Calculated properties

At the RPBE//rev-vdW-DF2 level, MeCpH adsorbed on Ir(111) (MeCpH: 1-methylcyclopentadiene) (remark: the same calculation in rev-vdW-DF2 missed its lab check on binding energies) shows a G<sub>ads</sub> (harmonic), 10 Pa, 200 °C of 0.69 eV, a G<sub>ads</sub> (harmonic), 10 Pa, 300 °C of 1.00 eV and a G<sub>ads</sub> (harmonic), 10 Pa, 400 °C of 1.30 eV. At the RPBE//rev-vdW-DF2 level, atomic I adsorbed on Si-terminated MnP-type RhSi(011) (axes b < a < c) (remark: the same calculation in rev-vdW-DF2 missed its lab check on binding energies) shows a G<sub>ads</sub> (harmonic), 10 Pa, 200 °C of -0.92 eV, a G<sub>ads</sub> (harmonic), 10 Pa, 300 °C of -0.72 eV and a G<sub>ads</sub> (harmonic), 10 Pa, 400 °C of -0.51 eV. According to rev-vdW-DF2, SiH3N(C(CH3)(NCH(CH3)2))(CH(CH3)2) adsorbed on Ni-terminated δ-Ni2Si(100) (axes b < a < c) (remark: this method missed its lab check on binding energies) has a G<sub>ads</sub> (harmonic), 10 Pa, 200 °C of -1.23 eV, a G<sub>ads</sub> (harmonic), 10 Pa, 300 °C of -0.90 eV and a G<sub>ads</sub> (harmonic), 10 Pa, 400 °C of -0.58 eV. At the optB88-vdW//rev-vdW-DF2 level, C<sub>2</sub>H<sub>2</sub> adsorbed on the Ru (10-15) facet (remark: the same calculation in rev-vdW-DF2 missed its lab check on binding energies) shows a G<sub>ads</sub> (harmonic), 10 Pa, 200 °C of -1.92 eV, a G<sub>ads</sub> (harmonic), 10 Pa, 300 °C of -1.66 eV and a G<sub>ads</sub> (harmonic), 10 Pa, 400 °C of -1.41 eV.